crystal, space group, system, theory, remark, result
NaLaZr2O6, Pmma, "+3.6% biaxial strain in the (010) plane, other dimensions held", GGA-PBE, -, "E_strain 35.32 meV per atom; average in-plane normal stress (+ tensile, − compressive) 10.55 GPa"
Fe3PtCo2, P4/mmm, -, GGA-PBEsol, doubtful: it includes the strain energy of another functional's geometry, E_f -0.05 eV per atom
CuIn2Al3O8, Cm, -, SevenNet-l3i5 (machine-learned potential), -, atomic volume 11.4 Å³ per atom
LaNiGa2, Cmmm, +2.25% biaxial strain in the (001) plane, DFT-LDA, -, first-shell Ni bond distance (max.) 2.535 Å; strain along the (001) plane normal -1.750 %